## InGaSb2 (Cm), (010) slab, slab thickness = 5.8 Å
PBEsol results
work function Φ: 4.37 eV

## Pt2Sn3 (P63/mmc), (0001) slab, slab thickness = 19.5 Å
PW91 results
remark: doubtful: it includes the strain energy of another functional's geometry
γ_surf: 0.63 J/m2

## Th8Cd3Cu (P422)
r²SCAN+SOC results
electronic DOS in a window of about ±0.4 eV centered on the Fermi energy: 1.087 states/eV per atom

## hexagonal cadmium monosulfide, neutral Cd vacancy, periodic cell with 36 atoms
PBEsol results
average outward displacement of the defect's nearest neighbors: -0.113 angstrom
greatest distance moved by any host atom: 0.124 angstrom

## Ga3AlPAs3 (Cm), (010) slab, slab thickness = 9.9 Å
HSE06@PBE results
calculated band gap: 1.45 eV

## InAlN2 (R-3m), (10-10) surface, 5.4 Å film
PBEsol results
remark: doubtful: it includes the strain energy of another functional's geometry
γ_surf: 1.92 J/m2

## MgGaN (P4/nmm), (100) surface, 4.8 Å film
PBEsol+D3(BJ) results
remark: doubtful: it includes the strain energy of another functional's geometry
γ_surf: 2.02 J/m2

## PtCu3 (Pmmm), (110) slab, slab thickness = 4.3 Å
PBE results
remark: doubtful
electronic DOS in a window of about ±0.2 eV centered on the Fermi energy: 0.543 states/eV per atom

## SrAl4 (I4/mmm), (100) slab, slab thickness = 6.6 Å
LDA results
remark: doubtful: it includes the strain energy of another functional's geometry
γ_surf: 1.01 J/m2

## Au2Bi (Fd-3m), neutral Au vacancy, 24-atom cell
WC results
remark: doubtful
electronic DOS in a window of about ±0.4 eV centered on the Fermi energy: 0.289 states/eV per atom

## Nb2AsP (Imm2), (010) slab, slab thickness = 6.9 Å
PW91 results
calculated band gap: 0.00 eV

## Sn2SiGeO8 (Immm)
MS2 results
remark: doubtful: it includes the strain energy of another functional's geometry
formation energy referenced to the Cmmm phases of SnGeO4 and SnSiO4: 3.314 meV/atom